Computed values

With revPBE, we obtain for NiHgSi₄ (P4/mmm) (P = 6 GPa) a density of states within about 0.2 eV of the Fermi level of 0.429 states/eV per atom.

Calculations on CsKAgBiBr₆ (F-43m) (biaxially strained by +1.5% in the (110) plane) with GGA-PBEsol yield a density of 4.571 g/cm³, a mean distance to the nearest neighbour of 2.990 Å, a shortest distance from K to its first shell of neighbours of 3.881 Å, a longest distance from K to its first shell of neighbours of 4.003 Å and a strain normal to the (110) plane of -1.578 %.

With GGA-PBEsol, we obtain for Y₄Sc₃InN₈ (P2/m) a volume of 12.9 Å³/atom.

Calculations on MoReTe₄ (Cm) with rev-vdW-DF2 (remark: doubtful) yield a formation energy of -0.04 eV/atom.